DFT results

[r2SCAN meta-GGA] Al3Zr (Pm-3m), interstitial N: relaxation volume V_rel calculated with a supercell of 216 lattice sites = 6.5 Å³, shortest defect–Al distance = 2.01 Å, QTAIM charge of the N defect atom = -2.72 e
[HSE06 hybrid DFT] Ge-I, complex formed by the fluorine interstitial and boron on a lattice site (F_{i}–B_{Ge}), global-minimum configuration found for each charge state: V_rel (q = 0) = -2.5 Å³, strain derivative of the formation energy in charge state 0 under tensile biaxial strain in the (001) plane = 15 meV/%, minimum ∂E_form/∂ε over orientations, uniaxial tension along [110] with lateral relaxation, charge state 0 = -38 meV/%, strain sensitivity of the defect formation energy under [110] uniaxial tensile stress, signed maximum over orientations (q = 0) = 52 meV/%